First-principles data

## zirconium(IV) selenide (P63/mmc)
SCAN results
remark: doubtful: it includes the strain energy of another functional's geometry
total-energy difference E − E_R-3m: 163.6 meV per atom